When Na2MnO3 (C2/m) is calculated with r2SCAN meta-GGA, the density is 4.02 g/cm3, the decomposition energy ΔEd (compound minus competing phases) is -67 meV per atom and the cohesive energy per atom is 4.31 eV per atom. When CsPO2F2 (I41md) is calculated with r²SCAN+rVV10, the density is 3.53 g/cm3, the decomposition energy ΔEd (compound minus competing phases) is 26 meV per atom and the cohesive energy per atom is 4.70 eV per atom. When SrHgCd (P63/mmc) is calculated with r2SCAN meta-GGA, the density is 7.67 g/cm3, the decomposition energy ΔEd (compound minus competing phases) is -5 meV per atom, the cohesive energy per atom is 1.58 eV per atom and the density of states at the Fermi level is 0.61 per eV per atom. When Y2SnSe5 (I4/mmm) is calculated with r²SCAN+rVV10, the density is 5.93 g/cm3, the decomposition energy ΔEd (compound minus competing phases) is 130 meV per atom, the cohesive energy per atom is 4.61 eV per atom and the density of states at the Fermi level is 0.24 per eV per atom. We ran r²SCAN+rVV10 on Cs2LiAuS2 (Cccm) and found that its density is 5.03 g/cm3, its decomposition energy ΔEd (compound minus competing phases) is 21 meV per atom and its cohesive energy per atom is 3.34 eV per atom. When SrSiN2 (P212121) is calculated with r2SCAN meta-GGA, the density is 4.46 g/cm3 and the cohesive energy per atom is 5.37 eV per atom. We ran r²SCAN+rVV10 on KOsO4Cl (F-43m) and found that its density is 4.43 g/cm3, its decomposition energy ΔEd (compound minus competing phases) is 37 meV per atom and its cohesive energy per atom is 4.52 eV per atom. When CdNi(CN)4 (Immm) is calculated with r2SCAN meta-GGA, the density is 2.66 g/cm3, the decomposition energy ΔEd (compound minus competing phases) is 270 meV per atom and the cohesive energy per atom is 5.29 eV per atom. When Re2O3 (R-3c) is calculated with GGA-PBE, the density is 13.17 g/cm3, the decomposition energy ΔEd (compound minus competing phases) is 452 meV per atom, the cohesive energy per atom is 5.90 eV per atom and the density of states at the Fermi level is 0.57 per eV per atom. When Be3AsP (I212121) is calculated with r2SCAN meta-GGA, the density is 3.17 g/cm3, the decomposition energy ΔEd (compound minus competing phases) is 3 meV per atom and the cohesive energy per atom is 3.78 eV per atom. When Na2NiRuO6 (P21/c) is calculated with r²SCAN+U, the density is 4.73 g/cm3. When Y2ZrPt2 (P4/mbm) is calculated with r2SCAN meta-GGA, the density is 9.66 g/cm3, the cohesive energy per atom is 6.08 eV per atom and the density of states at the Fermi level is 0.96 per eV per atom. As measured, CoGe2 (face-centered orthorhombic) has a density of 7.5 g/cm³. We ran GGA-PBEsol on CoGe2 (Cmce) and found that its density is 8.07 g/cm3 and its density of states at the Fermi level is 0.37 per eV per atom. We ran r²SCAN+rVV10 on Cu3MoCl6 (R-3) and found that its density is 3.42 g/cm3, its decomposition energy ΔEd (compound minus competing phases) is 106 meV per atom and its cohesive energy per atom is 3.41 eV per atom. When MnCo2NiC (P4/mmm) is calculated with r2SCAN meta-GGA, the density is 7.57 g/cm3, the decomposition energy ΔEd (compound minus competing phases) is 87 meV per atom, the cohesive energy per atom is 5.02 eV per atom and the density of states at the Fermi level is 0.25 per eV per atom. When LiBiO2 (Cc) is calculated with r²SCAN+rVV10, the density is 7.17 g/cm3 and the cohesive energy per atom is 4.05 eV per atom.